At the rev-vdW-DF2 level, the CH3C(CH2)OH adsorbate on the Al/Co-terminated CoAl(110) facet (remark: this method missed its lab check) shows an Ead (negative = bound) of -1.57 eV and a formation energy E_f with respect to gaseous CH4, H2O and H2 of 1.77 eV.
At the RPBE-D3//r2SCAN+rVV10 level, WF6 adsorbed on hydroxylated rutile SnO2(110), with 4.7 terminal OH and 4.7 bridging OH per nm² (coverage 0.78 per nm², intact) (remark: not checked against measurements; depends on the slab's thickness) shows an energy of adsorption, negative when adsorption is favorable of 0.02 eV.
At the r2SCAN+rVV10//rev-vdW-DF2 level, SiH2Br2 adsorbed on Si-terminated tetragonal WSi2(112) (remark: the same calculation in rev-vdW-DF2 missed its lab check) shows an Ead (negative = bound) of -0.49 eV and a formation energy E_f with respect to gaseous HBr, SiH4 and H2 of -2.08 eV.
At the ωB97M-V//r2SCAN+rVV10 level, acetic acid adsorbed on hydroxylated α-Al2O3(0001), with 15.3 bridging OH per nm² (associative (non-dissociative) adsorption at 0.73 nm⁻²) (remark: not checked against measurements) shows an energy of adsorption, negative when adsorption is favorable of -0.95 eV.
According to RPBE-D3//r2SCAN+rVV10, Cl2 adsorbed on silicon (100)-(2×1) terminated with one Cl per dimer atom (associative (non-dissociative) adsorption at 0.85 nm⁻²) (remark: not checked against measurements; at best metastable, as a reacted form is lower in r2SCAN+rVV10) has an energy of adsorption, negative when adsorption is favorable of -0.14 eV.
According to RPBE-D3//r2SCAN+rVV10, RuCp2 adsorbed on bare β-Ga2O3(010) (associative (non-dissociative) adsorption at 0.73 nm⁻²) (remark: not checked against measurements; the surface is metastable, as it has a lower form) has an energy of adsorption, negative when adsorption is favorable of -0.95 eV.
At the rev-vdW-DF2 level, the CH2CHOH adsorbate on W(110) (remark: this method missed its lab check) shows an Ead (negative = bound) of -1.99 eV and a formation energy E_f with respect to gaseous CH4, H2O and H2 of 0.97 eV.
According to rev-vdW-DF2//r2SCAN+rVV10, F2 adsorbed on hydroxylated anatase TiO2(001), with 4.7 terminal OH per nm² (coverage 0.78 per nm², intact) (remark: not checked against measurements; the real surface's reconstruction is left out; at best metastable, as a reacted form is lower in r2SCAN+rVV10) has an energy of adsorption, negative when adsorption is favorable of -0.28 eV.
According to optB88-vdW//rev-vdW-DF2, chd adsorbed on Ru(0001) precovered with 1.9 C6H6 per nm² (1.59 nm² cell, chd: 1,3-cyclohexadiene) (remark: the same calculation in rev-vdW-DF2 missed its lab check on clean surfaces) has an Ead (negative = bound) of -1.66 eV.
At the rev-vdW-DF2 level, SiO adsorbed on Mo(110) precovered with 10.7 O per nm² (1.12 nm² cell) (remark: this method missed its lab check on clean surfaces; the layer has a lower arrangement that the search missed) shows an Ead (negative = bound) of -2.77 eV and a change in adsorption energy relative to the clean surface (positive = weaker binding) of 0.57 eV.
At the r2SCAN+rVV10 level, Ta(NMe2)5 adsorbed on hydroxylated monoclinic ZrO2(-111), with 4.5 bridging OH per nm² (associative (non-dissociative) adsorption at 0.75 nm⁻²) (remark: not checked against measurements; at best metastable, as a reacted form is lower in r2SCAN+rVV10; a bond of the surface opens) shows an energy of adsorption, negative when adsorption is favorable of -1.49 eV.
At the rev-vdW-DF2 level, MoO2Cl2 adsorbed on Si-terminated tetragonal MoSi2(112) precovered with 19.4 Mo per nm² (1.24 nm² cell) (remark: this method missed its lab check on clean surfaces; the surface itself rearranges; an adsorbed state may be short-lived; it may split as it lands) shows an Ead (negative = bound) of -7.00 eV.
At the HSE06-D3//r2SCAN+rVV10 level, EtSH adsorbed on amorphous SiO2 with 4.1 Si-CH3 per nm² (coverage 0.69 per nm², intact) (remark: not checked against measurements; one small patch, and a learned potential made the glass) shows an energy of adsorption, negative when adsorption is favorable of -0.63 eV.
At the rev-vdW-DF2 level, Co(CH2CHCH2)(CO)3 adsorbed on Co/Si-terminated CoSi(100) precovered with 14.1 Si per nm² (1.56 nm² cell) (remark: this method missed its lab check on clean surfaces) shows an Ead (negative = bound) of -0.59 eV.
At the vdW-DF2 level, distorted cubic TaN(100), bare, with adsorbed N2H4 (associative (non-dissociative) adsorption at 0.65 nm⁻²) (remark: the same calculation in r2SCAN+rVV10 missed its lab check; the thin slab distorts; the surface is metastable, as it has a lower form) shows an energy of adsorption, negative when adsorption is favorable of -1.27 eV.
At the r2SCAN+rVV10//rev-vdW-DF2 level, the BHCl2 adsorbate on Cu(111) (remark: the same calculation in rev-vdW-DF2 missed its lab check) shows an Ead (negative = bound) of -1.06 eV and a formation energy E_f with respect to gaseous HCl, BH3 and H2 of -2.84 eV.
According to r2SCAN+rVV10, the O2 + chlorinated monoclinic HfO2(-111) system with 2.3 terminal and 6.9 bridging Cl per nm² (associative (non-dissociative) adsorption at 0.76 nm⁻²) (remark: not checked against measurements) has an energy of adsorption, negative when adsorption is favorable of -0.13 eV.
According to RPBE-D3//r2SCAN+rVV10, CHF3 adsorbate on a clean bixbyite In2O3(111) slab (associative (non-dissociative) adsorption at 0.56 nm⁻²) (remark: not checked against measurements) has an energy of adsorption, negative when adsorption is favorable of -0.34 eV.
At the RPBE-D3//r2SCAN+rVV10 level, AlMe3 adsorbed on AlN(10-10), with one OH on each top Al and one H on each top N (associative (non-dissociative) adsorption at 1.08 nm⁻²) (remark: not checked against measurements; counts from the monomer, though the vapour can be largely dimers; the surface is metastable, as it has a lower form) shows an energy of adsorption, negative when adsorption is favorable of -1.15 eV.
According to HSE06-D3//r2SCAN+rVV10, SiMe3(NMe2) adsorbed on Ge(100)-(2×1), with one Cl on each dimer atom (associative (non-dissociative) adsorption at 0.78 nm⁻²) (remark: not checked against measurements) has an energy of adsorption, negative when adsorption is favorable of -0.49 eV.
According to r2SCAN+rVV10, N atom adsorbed on bare RuAl(110) (areal density of adsorbates: 1.00 nm⁻²) (remark: this method missed its lab check) has an energy of adsorption, negative when adsorption is favorable of -5.81 eV and an energy of adsorption from half an isolated N2 molecule of -1.02 eV.
At the rev-vdW-DF2 level, HCHO(ads) on PtSi(011) (b < a < c setting) with outermost Si layer (remark: this method missed its lab check) shows an Ead (negative = bound) of -2.01 eV and a formation energy E_f with respect to gaseous CH4, H2O and H2 of 0.33 eV.
According to vdW-DF2, HfI4 adsorbed on the clean RuO2(110) surface (associative (non-dissociative) adsorption at 0.85 nm⁻²) (remark: the same calculation in r2SCAN+rVV10 missed its lab check; at best metastable, as a reacted form is lower in r2SCAN+rVV10) has an energy of adsorption, negative when adsorption is favorable of -3.20 eV.
According to RPBE-D3//r2SCAN+rVV10, atomic O adsorbed on Si0.5Ge0.5(100)-(2×1), with one Cl on each dimer atom (areal density of adsorbates: 0.82 nm⁻²) (remark: not checked against measurements; one random arrangement of the alloy; a bond of the surface opens) has an energy of adsorption, negative when adsorption is favorable of -6.07 eV and an energy of adsorption from half an isolated O2 molecule of -3.17 eV.
At the RPBE-D3//r2SCAN+rVV10 level, NH3 precursor or reactant on an unpassivated α-MoO3(010) surface (associative (non-dissociative) adsorption at 0.77 nm⁻²) shows an energy of adsorption, negative when adsorption is favorable of -0.28 eV.
According to HSE06-D3//r2SCAN+rVV10, EtCOOH adsorbed on bare Cu2O(111) (associative (non-dissociative) adsorption at 0.81 nm⁻²) has an energy of adsorption, negative when adsorption is favorable of -1.75 eV.
According to r2SCAN+rVV10, HCHO on unpassivated NiSi(010) in Pnma notation (short axis = b) (associative (non-dissociative) adsorption at 0.89 nm⁻²) (remark: not checked against measurements; the thin slab distorts; the surface is metastable, as it has a lower form) has an energy of adsorption, negative when adsorption is favorable of -2.75 eV.
According to r2SCAN+rVV10, H2O2/freestanding 1L-MoS2 with V_S in the top S plane at a concentration of 1 per 16 sites of that plane (associative (non-dissociative) adsorption at 0.72 nm⁻²) (remark: not checked against measurements; at best metastable, as a reacted form is lower in r2SCAN+rVV10) has an energy of adsorption, negative when adsorption is favorable of -0.30 eV.
At the r2SCAN+rVV10 level, Cl2 on β-Si3N4(0001) (6.0 F/nm², 6.0 NH/nm²) (associative (non-dissociative) adsorption at 0.67 nm⁻²) (remark: not checked against measurements) shows an energy of adsorption, negative when adsorption is favorable of -0.34 eV.
According to optB88-vdW//rev-vdW-DF2, the CH3C(O)CHCCH2 adsorbate on the Al/Sc-terminated Al3Sc(111) facet (remark: the same calculation in rev-vdW-DF2 missed its lab check) has an Ead (negative = bound) of -3.29 eV and a formation energy E_f with respect to gaseous CH4, H2O and H2 of 3.85 eV.
At the vdW-DF2 level, CH4 on a (2×2)-O overlayer at fcc hollows on Ir(111), θ_O = 1/4 ML (associative (non-dissociative) adsorption at 0.98 nm⁻²) (remark: not checked against measurements) shows an energy of adsorption, negative when adsorption is favorable of -0.18 eV.
At the RPBE//rev-vdW-DF2 level, O2 adsorbed on Rh(111) with a precoverage of 2.0 CH2CHCH2 nm⁻² (simulation cell of 1.01 nm² in the surface plane) (remark: the same calculation in rev-vdW-DF2 missed its lab check on clean surfaces) shows an Ead (negative = bound) of -0.95 eV.